DFT results

According to r2SCAN, the (120) surface of SrB2S4 in P21/c (ending in 2 S over SrS) has an E_surf of 0.31 J m-2. At the r2SCAN level, orthorhombic ZnSb(010) surface in Pbca (Zn-terminated, with Sb beneath) shows an E_surf of 0.42 J m-2. At the r2SCAN+rVV10 level, a (001) slab of strontium silver antimonide Sr3Ag4Sb4 in Immm (terminated by a half layer of SrSb2, with Sr beneath) shows an E_surf of 0.98 J m-2. According to r2SCAN, a (210) slab of niobium iridium silicide NbIrSi in Pnma (Si-terminated, with Nb beneath) has an E_surf of 2.45 J m-2. At the r2SCAN level, a (31-1) slab of tantalum molybdenum carbide Ta2Mo2C3 in C2/m (Mo-terminated, with Ta2C3 beneath) shows an E_surf of 1.87 J m-2. At the r2SCAN level, HgAgPS4(010) surface in Pc (S-terminated, with HgS beneath) shows an E_surf of 0.16 J m-2. According to r2SCAN, NbHf3C2N2(0001) surface in R-3m (terminated by a half layer of Hf, with N beneath) has an E_surf of 2.96 J m-2. According to r2SCAN, L12 IrMn3(111) surface in Pm-3m (IrMn3-terminated, with IrMn3 beneath) has an E_surf of 1.93 J m-2. According to r2SCAN, a (010) slab of calcium bismuth rhodium oxide CaBi2RhO6 in P21/c (terminated by a half layer of O, with O, BiO, CaRh, BiO, O, 2 O and O beneath) has an E_surf of 0.81 J m-2. At the r2SCAN level, the (001) surface of Ba2InO3F in P4/nmm (ending in F over Ba) shows an E_surf of 0.36 J m-2. At the r2SCAN+U+rVV10 level, MnOHCl(001) surface in Pnma (H-terminated, with Cl beneath) shows an E_surf of 0.23 J m-2. According to r2SCAN+rVV10, the (101) surface of Ag2Ti2P2S11 in Pnma (ending in 2 S over AgS3) has an E_surf of 0.38 J m-2.